DFT results

HSE gives monoclinic tantalum molybdenum sulfide Ta₂MoS₆ in Cm a theoretical VBM–CBM gap of 0.00 eV.
r2SCAN+U gives Sr4CoTaO8 in Cmmm a theoretical VBM–CBM gap of 2.44 eV.
HSE gives hexagonal lithium gadolinium silicide LiGdSi in P6̄2m a theoretical VBM–CBM gap of 0.00 eV.
r²SCAN gives hexagonal Mg-Ni-Ir-In compound Mg₃Ni₂IrIn₃ in P6̄2m a theoretical VBM–CBM gap of 0.00 eV.
r²SCAN gives IrPd2Zn3Ga3 in P-62m a theoretical VBM–CBM gap of 0.00 eV.
HSE predicts that monoclinic lutetium hafnium oxide Lu₂Hf₂O₇ in C2/m has a theoretical VBM–CBM gap of 5.76 eV.
HSE gives monoclinic AlNbO4 in C2/m a theoretical VBM–CBM gap of 5.12 eV.
HSE predicts that KTlS3 in Cmc21 has a theoretical VBM–CBM gap of 1.63 eV.
r2SCAN+rVV10 predicts that Tl3Y2USe6 in C2/m has a theoretical VBM–CBM gap of 0.76 eV.
HSE predicts that cubic hafnium ruthenium arsenide Hf₄Ru₇As₆ in Im3̄m has a theoretical VBM–CBM gap of 0.00 eV.
HSE gives ScPdAs in P21/m a theoretical VBM–CBM gap of 0.00 eV.
HSE predicts that monoclinic cerium holmium erbium nitride CeHoEr₂N₄ in P2/m (remark: 4f levels left out) has a theoretical VBM–CBM gap of 0.00 eV.
HSE predicts that orthorhombic RbAuUTeSe₂ in Cmcm has a theoretical VBM–CBM gap of 1.35 eV.
r2SCAN+rVV10 gives rhombohedral calcium lanthanum uranium sulfide Ca₂LaUS₆ in R3 a theoretical VBM–CBM gap of 1.47 eV.
HSE gives trigonal rubidium strontium neptunium chloride RbSrNpCl₆ in P3̄1c a theoretical VBM–CBM gap of 3.88 eV.
HSE predicts that orthorhombic barium magnesium hafnium sulfide Ba₂MgHfS₅ in Cmc2₁ has a theoretical VBM–CBM gap of 2.12 eV.
HSE predicts that BeCrSnF6 in P1 has a theoretical VBM–CBM gap of 3.95 eV.
r2SCAN+rVV10 gives monoclinic rubidium sodium neptunium sulfide Rb₂NaNp₃S₈ in Pc a theoretical VBM–CBM gap of 0.61 eV.
r2SCAN+rVV10 gives tetragonal Ga-Sn-Bi compound GaSnBi in I4mm a theoretical VBM–CBM gap of 0.00 eV.
HSE gives monoclinic C₁₇H₁₈O₂ in P2₁ a theoretical VBM–CBM gap of 4.42 eV.
Experimentally, Al2O3 (C2/m) has a band gap of 7.4 eV (θ). HSE predicts that Al2O3 in C2/m has a theoretical VBM–CBM gap of 6.58 eV.
r²SCAN predicts that BaMgIrAl2 in P4/mmm has a theoretical VBM–CBM gap of 0.00 eV.
r²SCAN predicts that monoclinic calcium iron phosphide Ca₂Fe₁₂P₇ in Pm has a theoretical VBM–CBM gap of 0.00 eV.
HSE gives trigonal potassium titanium tantalum oxide K₃Ti₂TaO₈ in P3̄m1 a theoretical VBM–CBM gap of 4.57 eV.